rock-salt tin telluride (001), 12.6 Å film by SevenNet-l3i5 (machine-learned potential) => surface formation energy 0.1 J m-2